At the HSE06-D3(BJ)//r²SCAN+rVV10 level, the ligand transfer F* + SiHCl(CH3)2 → Cl* + SiHF(CH3)2, which hands Cl to a top Sn atom (originally bonded to 5 O and 1 F) on fluorinated rutile SnO2(110), with 9.3 F per nm² (1.29 nm² cell) (remark: not checked against measurements; sensitive to the slab's thickness) shows a pre-reaction adsorption energy, negative for a bound state of -0.52 eV, a reaction energy at infinite separation of both reactants and products of -0.68 eV, an energy of the adsorbed products relative to the separated reactants, before desorption of -1.21 eV and a desorption energy of the product molecule of 0.53 eV.
At the HSE06 level, a defect pair of a silicon-on-carbon antisite defect and a native carbon interstitial in 4H-SiC (4H polytype, charge +1, spin 1/2, on the quasi-cubic site of C, about Cs symmetry, nucleus: Si with 3 C at 1.85 to 1.87 Å and 1 Si at 2.18 Å, 2.93 Å from the atom with the most spin, mean of 2 alike) (remark: this charge is never the stable one) shows a spin density integrated over the atom's Voronoi cell of 0.040 electrons, a local s-channel spin population (PAW-sphere projection) of 0.006 electrons, a net p-electron spin within the atom's projector augmented-wave sphere of 0.017 electrons and a d-projected spin magnetization within the atom's PAW sphere of 0.002 electrons.
At the r²SCAN+rVV10//rev-vdW-DF2 level, NH3* dissociation to NH2* and H* on the Ir(211) surface with 1.6 preadsorbed EtCp ligands per nm² (slab cell with a surface area of 1.82 nm²) (remark: not checked against measurements) shows a ΔrE for separately adsorbed species of -0.86 eV.
According to RPBE-D3//r²SCAN+rVV10, GaMe3 adsorbed on bare β-Si3N4(10-10) (molecular adsorbate, areal density 0.76 nm⁻²) (remark: not checked against measurements; partly dissociated, with a bond stretched by over 18%; at best metastable, as a reacted form is lower in r2SCAN+rVV10) has an adsorption energy (negative if bound) of -1.36 eV.